DFT results

## orthorhombic AlAs3In3P (space group Pmm2, no. 25), under an applied pressure of 4 GPa
HSE06 results
unit-cell parameter a: 4.121 Å
lattice constant b: 4.136 Å
lattice parameter c: 11.66 Å
crystallographic density D_x: 5.238 g/cm^3
average nearest-neighbor distance: 2.505 Å
minimum first-shell distance around P: 2.386 Å